gaseous WOBr4, name: tetrabromooxotungsten by ωB97M-V//ωB97X-D3(BJ) → weight of Br-centered 4p orbitals in the vertical-ionization hole orbital 100 %, r_rms (ionized orbital, vertical ionization) 2.5 Å
gaseous RhBr, name: rhodium monobromide by ωB97M-V//ωB97X-D3(BJ) → weight of Br-centered 4p orbitals in the vertical-ionization hole orbital 68 %, weight of Rh-centered 4d orbitals in the vertical-ionization hole orbital 30 %, r_rms (ionized orbital, vertical ionization) 1.7 Å
gaseous RuOBr2, name: dibromooxoruthenium by ωB97M-V//ωB97X-D3(BJ) (remark: a ground state's spin is unsure) → weight of Br-centered 4p orbitals in the vertical-ionization hole orbital 51 %, weight of Ru-centered 4d orbitals in the vertical-ionization hole orbital 49 %, r_rms (ionized orbital, vertical ionization) 1.9 Å
gaseous SbCl2Br, name: bromodichloroantimony by ωB97M-V//ωB97X-D3(BJ) → weight of Br-centered 4p orbitals in the vertical-ionization hole orbital 32 %, weight of Cl-centered 3p orbitals in the vertical-ionization hole orbital 30 %, weight of Sb-centered 5p orbitals in the vertical-ionization hole orbital 20 %, weight of Sb-centered 5s orbitals in the vertical-ionization hole orbital 16 %, r_rms (ionized orbital, vertical ionization) 2.2 Å